First-principles data

iron antimonide (Fe3Sb) (P63/mmc, #194) by PBE => E_f 0.09 eV/atom
Ni-Hg compound NiHg (Pm-3m, #221) by PBEsol => E_f 0.12 eV/atom
RbKIBr (R3m, #160) by PBE => E_f -1.63 eV/atom
α-BiBO by r²SCAN => E_f -2.29 eV/atom
Ca-Rh-Au compound Ca2RhAu (Fm-3m, #225) by r²SCAN => E_f -0.55 eV/atom
lanthanum yttrium aluminum oxide (LaYAl2O6) (R32, #155) by HSE06 => E_f -3.42 eV/atom
sodium ruthenium niobium oxide (Na2RuNbO6) (C2/m, #12) by r²SCAN => E_f -2.06 eV/atom
V-Zn compound V4Zn5 (I4/mmm, #139) by r²SCAN => E_f -0.08 eV/atom
NiAs-type RhBi by r²SCAN => E_f -0.18 eV/atom
Li4Br3Cl (Pm, #6) by r2SCANh => E_f -1.85 eV/atom
CoGeO2(OH)2 (Fdd2) by r2SCAN+U => E_f -1.44 eV/atom
CoMnFeF6 (Cm) by r2SCAN+U => E_f -2.58 eV/atom
Zn4N2ICl (Pc, #7) by PBE => E_f -0.34 eV/atom
FeSbO3 (Pcca) by r2SCAN+rVV10 => E_f -1.54 eV/atom
aluminum potassium sulfate (P-3m1, #164) by r²SCAN => E_f -2.02 eV/atom
As (Cmce) by r2SCAN+rVV10 => E_f 0.00 eV/atom [experiment: As (γ, yellow, cubic): formation enthalpy 3.5 kcal/mol (298 K, relative to gray alpha As)]